DFT results

r²SCAN+rVV10 run on monolayer MoSe₂ with an adsorbed Ta_6 cluster, lowest-energy flat-lying configuration (remark: the flat form isn't level) finished: closest Ta···Ta contact within the cluster = 2.44 Å, shortest distance to a surface Se atom = 2.47 Å, sum of the Bader charges of the cluster atoms = 2.40 e, Σm_Hirshfeld over the cluster atoms (spin only) = 2.8 μ_B, adhesion energy relative to the free cluster frozen in its supported geometry (positive = bound) = 6.83 eV
PBEsol run on Ta2 cluster on Rh(111), lowest-energy flat-lying configuration finished: closest Ta···Ta contact within the cluster = 3.15 Å, shortest distance to a surface Rh atom = 2.30 Å, sum of the Bader charges of the cluster atoms = 1.86 e, Σm_Hirshfeld over the cluster atoms (spin only) = 0.0 μ_B, adhesion energy relative to the free cluster frozen in its supported geometry (positive = bound) = 14.49 eV
PBEsol run on cluster of 4 Ta atoms on the bare RuAl(110) surface, lowest-energy flat-lying configuration finished: closest Ta···Ta contact within the cluster = 2.53 Å, shortest distance to a surface Ru atom = 2.32 Å, sum of the Bader charges of the cluster atoms = 0.91 e, Σm_Hirshfeld over the cluster atoms (spin only) = 0.0 μ_B, adhesion energy relative to the free cluster frozen in its supported geometry (positive = bound) = 19.32 eV